{"compound": "chalcopyrite MgSiP2", "space_group": "I-42d", "system": "holes", "method": "PBEsol on HSE06 bands with spin–orbit coupling", "a-axis conductivity mass at 300 K [m₀]": 0.65, "conductivity effective mass m*_σ along c (T = 300 K) [m₀]": 0.37}